- CaSn(PO4)2 in C2/m, electrons: r2SCAN with spin–orbit coupling Seebeck coefficient at 600 K and a carrier concentration of 1e+18 cm⁻³ -540 μV/K, Seebeck coefficient at 600 K and a carrier concentration of 1e+19 cm⁻³ -343 μV/K, Seebeck coefficient at 600 K and a carrier concentration of 1e+20 cm⁻³ -162 μV/K, Seebeck coefficient at 600 K and a carrier concentration of 1e+21 cm⁻³ -59 μV/K
- YOF in P2$_{1}$/c, valence-band holes: r2SCAN with spin–orbit coupling Seebeck coefficient at 600 K and a carrier concentration of 1e+18 cm⁻³ 835 μV/K, Seebeck coefficient at 600 K and a carrier concentration of 1e+19 cm⁻³ 637 μV/K, Seebeck coefficient at 600 K and a carrier concentration of 1e+20 cm⁻³ 438 μV/K, Seebeck coefficient at 600 K and a carrier concentration of 1e+21 cm⁻³ 240 μV/K
- LaPdSb in P6$_{3}$/mmc, valence-band holes: HSE06 with spin–orbit coupling Seebeck coefficient at 600 K and a carrier concentration of 1e+18 cm⁻³ -13 μV/K, Seebeck coefficient at 600 K and a carrier concentration of 1e+19 cm⁻³ -12 μV/K, Seebeck coefficient at 600 K and a carrier concentration of 1e+20 cm⁻³ 1 μV/K
- PbAlO(BO$_{3}$) in Pnma, valence-band holes: r2SCAN with spin–orbit coupling Seebeck coefficient at 600 K and a carrier concentration of 1e+18 cm⁻³ 625 μV/K, Seebeck coefficient at 600 K and a carrier concentration of 1e+19 cm⁻³ 427 μV/K, Seebeck coefficient at 600 K and a carrier concentration of 1e+20 cm⁻³ 234 μV/K, Seebeck coefficient at 600 K and a carrier concentration of 1e+21 cm⁻³ 80 μV/K